DFT results

cubic ordered Mg₀.₁₂₅Zn₀.₈₇₅Se [F4̄3m], Sb dopant on a Zn site (SbZn), ordered alloy, Wyckoff position 4b, coordinated by 4 Se at an average distance of 2.47 Å by HSE06 hybrid DFT (remark: a charge may not be stable; the host's gap may be too narrow) => transition level above valence band (0/-1) 2.44 eV, transition level below conduction band (0/-1) 0.06 eV
amorphous indium gallium zinc oxide with an atomic ratio of In:Ga:Zn = 3:1:1, In atom (bonded to 5 O at 2.02 to 2.31 Å), defect-free, melt-quenched sample 7 by LAK on r2SCAN geometries (remark: such values missed their lab check, which had only other elements; a learned potential made the glass) => quadrupole coupling C_Q of ¹¹⁵In 248 MHz
additional vanadium atom in the amorphous Ta₅₀Si₂₀N₃₀ matrix, atom relaxed after insertion at the largest voids, unweighted mean over sites by PBEsol on r2SCAN geometries (remark: the same calculation in r2SCAN missed its lab check; a learned potential made the glass; single hops understate the barrier to diffusion) => barrier of the easiest single hop 1.68 eV
baddeleyite (ZrO₂), Nb dopant on a Zr site (NbZr), charge -1, spin 1, about C1 symmetry, nucleus: Nb with 7 O at 2.11 to 2.28 Å, part of the defect and with the most spin by DD-PBE0 on HSE06 geometries => net spin on the atom (in its Voronoi cell) 1.447 electrons
amorphous gallium zinc oxide with an atomic Ga:Zn ratio of 1:2, O atom (bonded to 3 Ga; 3.63 Å from the defect) at an O vacancy holding two H (charge +2; as one H on metal and a hydroxyl; the missing O was bonded to 4 Zn; nearest metals Zn at 1.8 Å, Zn at 1.9 Å, Zn at 2.1 Å, Zn at 2.4 Å and Zn at 3.4 Å) by HSE06 on r2SCAN geometries (remark: such values missed their lab check; a learned potential made the glass) => quadrupole coupling C_Q of ¹⁷O 6.13 MHz
ordered Hf₀.₅Zr₀.₅O₂ [Pc], Ta dopant on a Hf site paired with a vacancy on the O sublattice (TaHf–VO), polar orthorhombic phase, Hf and Zr in alternate (001) planes, charge -2, spin 1/2, on the O site with 1 Hf and 2 Zr at a mean 2.11 Å, about C1 symmetry, nucleus: O with 2 Hf at 2.13 to 2.24 Å and 2 Zr at 2.16 to 2.24 Å, 5.15 Å from the atom with the most spin by PBEsol on HSE06 geometries => isotropic ¹⁷O hyperfine coupling a -7.51 MHz, axial ¹⁷O hyperfine coupling b (A∥ = a + 2b) -1.39 MHz, quadrupole coupling eQVzz/h of ¹⁷O -1.30 MHz, net spin on the atom (in its Voronoi cell) 0.009 electrons
(111) face of bare rhodium, ordered monolayer of the carboxylic acid C12H25NO2 (R-COOH → RCOO* + ½ H2, R = 11-aminoundecyl), coverage 4.6 molecules nm⁻², 2 per surface cell by rev-vdW-DF2 (remark: this kind of calculation missed its lab check; such changes were mostly too negative) => change in work function on coating -2.32 eV
HfSi2 [Cmcm], free-standing 0.83 nm thick (110) film, 14 atomic layers, both faces Si-terminated and cut 0.38 Å above the next Si layer, 300 K, current along [1-10] by PBEsol + non-self-consistent spin-orbit coupling on rescaled r2SCAN geometries (remark: not checked against measurements) => ballistic conductance per width 2.53 G₀/nm, ballistic conductance per cross-sectional area 0.238 ×10¹⁵ S/m², ratio to the bulk's ballistic conductance per area 0.942, ratio to the bulk's conductivity (at the same constant relaxation time) 0.511
Si(111)-(2×2) with adatoms, clean, reaction Si3H8(g) → Si2H5* + SiH3* (dissociative adsorption; Si2H5 goes to the Si adatom and SiH3 to the Si rest atom) at an adatom and the nearest rest atom (bare Si and bare Si), simulation box cross-sectional area: 1.54 nm2 by transition-state theory on rev-vdW-DF2//r2SCAN+rVV10 (remark: r2SCAN+rVV10 missed its lab check on barriers) => log10 of the rate constant of crossing the barrier in s⁻¹ (from the adsorbed state, 800 °C) 9.6, log10 of the rate constant of crossing the barrier in s⁻¹ (from the adsorbed state, 1000 °C) 10.0
SiMe4 adsorbed on GaN(0001), with OH on three in four of the top Ga atoms and H2O on the rest, adsorbed without dissociation, 0.95/nm² by r2SCAN+rVV10 (remark: not checked against measurements; the slab has an unscreened polarization field; the surface is metastable, as it has a lower form) => adsorption energy (negative if bound) -0.38 eV
amorphous indium gallium zinc oxide with an atomic ratio of In:Ga:Zn = 10:1:1, In atom (bonded to 6 O; 2.40 Å from the defect) at interstitial H (charge -1; as a hydroxyl; nearest metals In at 2.4 Å, In at 2.7 Å, In at 2.8 Å, Ga at 2.9 Å and In at 3.4 Å) by HSE06 on r2SCAN geometries (remark: such values missed their lab check, which had only other elements; a learned potential made the glass; the structure isn't a minimum in HSE06; it may ionize in a larger cell; metals trap two of the electrons, and in HSE06 such forms are almost never as stable as charge +1; includes a lasting rearrangement of the glass) => quadrupole coupling C_Q of ¹¹⁵In 178 MHz
process H₂O + ZrF₃(OSi(OH)₃) → Si(OH)₄ + ZrF₃(OH) in the aqueous phase, solutes in molecular (undissociated) form, 1 M in pure water, implicit solvation only by r2SCAN-D4/SMD//B3LYP-D4 (remark: checked against only a few measurements) => Gibbs energy of reaction at 25 °C 1.5 kJ/mol
clean (100) surface of TiN, surface Ti atom (bonded to 5 N, and to S of the adsorbate; 0.4 Å above the adsorbate-free surface's top heavy atom) beside adsorbed atomic S, at a coverage of 0.86/nm² by r2SCAN ΔSCF on r2SCAN+rVV10 geometries (remark: its lab check passed, but had no case like this; its calibration, in a metal, may not carry over; a bond of the surface opens) => core-level Ti 2p3/2 binding energy (from the Fermi level, calibrated to one measured line) 455.19 eV
C [Fd-3m], Ru on C's site, charge -1, spin 1/2, about C3v symmetry, nucleus: C with 4 C at 1.49 to 1.55 Å, 2.7 Å from the atom with the most spin, mean of 3 alike by HSE06 hybrid DFT => principal ¹³C hyperfine value (smallest in size) 12.7 MHz, principal ¹³C hyperfine value (middle in size) 12.9 MHz, principal ¹³C hyperfine value (largest in size) 16.8 MHz, core-polarization part of the isotropic ¹³C hyperfine coupling -0.48 MHz
transition state in the aqueous oxidation of the Ge-Ge bond of Ge(OGeH3)(GeH3)2-GeH3 (a cluster model of germanium under its native oxide) by H2O2, 3 further explicit waters, etchant at 1 mol/L, one-step oxidation; at this point: 2 Ge-O bonds form, Ge-Ge breaks and O-O breaks by ωB97M-V/SMD//B3LYP-D4 => Ge-Ge Wiberg bond order (bond to the leaving group) 0.74, intrinsic atomic orbital charge on the central Ge 0.55 e, intrinsic atomic orbital charge on the leaving Ge 0.29 e, Ge-O Wiberg bond order (forming bond) 0.36
ScAl [Pm-3m], Ir migration by the vacancy mechanism, on Sc's site, paired with a vacancy of Sc by RPBE on r2SCAN geometries (remark: the same calculation in r2SCAN missed its lab check; may not be converged with the cell's size) => activation energy of diffusion at a fixed vacancy concentration 1.02 eV
clean (0001) surface of ruthenium, band of the C-H stretch of CH bonded to two C and Ru (the higher in wavenumber of 2 such; 5 modes per cell) at the reacting site after the step RuCp2 → Ru(C5H5)* + C5H5*, computational cell 1.0 nm² in area by r2SCAN+rVV10 (remark: such values missed their lab check in r2SCAN+rVV10; the product may have lower forms) => harmonic wavenumber of the band's lowest mode 3213 cm-1, harmonic wavenumber of the band's highest mode 3240 cm-1
interstitial oxygen near the interface between amorphous HfO₂ and the underlying amorphous SiO₂, within amorphous HfO₂, 5.3 Å off interface 1, attached to 2 O in charge state q = +2, to 3 Hf in charge state q = -2 by HSE06 hybrid DFT (remark: one site in one model) => net spin moment (charge state +1) 1 μB, length of the O atom's shortest bond, to O (charge state +1) 1.311 Å, intrinsic atomic orbital (IAO) charge of the O atom (charge state +1) -0.07 e, largest Hirshfeld spin of one atom, on O (charge state +1) 0.66 μB
a bilayer of HfSSe (S-Hf-Se from the bottom) on GaSe in AbbA BaC stacking, sites lettered from the bottom, anions in capitals, strained to a common lattice by optB86b-vdW (remark: not checked against measurements) => valence band maximum relative to the vacuum above -5.996 eV, conduction band minimum relative to the vacuum above -5.150 eV
Bi/Na-substituted SrTiO₃ in the perovskite structure (1 Sr-site Bi and 1 Sr-site Na per 8 f.u.), lowest-total-energy arrangement found, relaxed lattice and positions, Pmm2, c ≥ b ≥ a in pseudocubic axes by DFT-LDA (remark: the same calculation in PBEsol on the r2SCAN+rVV10 structure missed its lab check; functionals give different space groups) => optical permittivity along a 6.63, optical permittivity along b 6.41, optical permittivity along c 6.06
ZrO₂ in the monoclinic P21/c structure, Sc content 6.25% of cation sites, oxygen-vacancy content 1.56% compensating and 3.12% uncompensated, per oxygen site, fully relaxed Zr₃₀Sc₂O₆₁ supercell, one special quasi-random structure by HSE06 on r2SCAN+rVV10 geometries (remark: not checked against measurements) => highest filled level relative to the polar Pca21 phase's (aligned at the anions) 0.59 eV, lowest empty level relative to the polar Pca21 phase's (aligned at the anions) 0.03 eV
β-Ga₂O₃ [C2/m], Fe dopant on a Ga site paired with a Mg dopant on a Ga site (FeGa–MgGa), lowest-energy structure taken separately for each charge by HSE06 hybrid DFT (remark: the supercell may bias an open shell's anisotropy; not checked against measurements) => change in formation energy at a hydrostatic volume change of -1.5% (charge -1, Fermi level at the valence band top) 84 meV, change in formation energy at a hydrostatic volume change of +1.5% (charge -1, Fermi level at the valence band top) -86 meV, change in formation energy at -2% biaxial strain in the (001) plane (charge -1, Fermi level at the valence band top) 146 meV, change in formation energy at +2% biaxial strain in the (001) plane (charge -1, Fermi level at the valence band top) -273 meV, change in formation energy at -1% strain under uniaxial stress along [100] (charge -1, Fermi level at the valence band top) 24 meV, change in formation energy at +1% strain under uniaxial stress along [100] (charge -1, Fermi level at the valence band top) -26 meV
cubic Dy₂O₃, Re dopant on a Dy site (ReDy), at the 8a Wyckoff position with 6 O nearest neighbours, average distance 2.28 Å by DD-RSH-CAM => distance from the Re atom to its nearest neighbour, O (charge +4) 1.86 Å, displacement of the Re atom from the lattice site (charge +4) 0.00 Å, distance from the Re atom to its nearest neighbour, O (charge +3) 1.92 Å, displacement of the Re atom from the lattice site (charge +3) 0.00 Å, distance from the Re atom to its nearest neighbour, O (charge +2) 1.96 Å, displacement of the Re atom from the lattice site (charge +2) 0.00 Å
hydroxylated α-Al2O3(0001), with 15.3 bridging OH per nm², Ti atom (in ClTi; bonded to Cl, and to 3 O of the surface) of the adsorbed product of the step O-H* + (O)2TiCl2* → (O)3TiCl* + HCl (earlier: TiCl4 binds at O-H and loses Cl as HCl, then the grafted group loses Cl as HCl to another O-H), coverage 0.73 per nm² by HSE06 ΔSCF on r2SCAN+rVV10 geometries (remark: its lab check passed, but had no case like this; its calibration, in a metal, may not carry over; the product may have lower forms; less sure, as electrons probably drifted into a level that the hole pulls down; less sure for a transition metal in a compound) => core-level Ti 2p3/2 binding energy (from the vacuum level of the adsorbate-free surface, calibrated to one measured line) 461.37 eV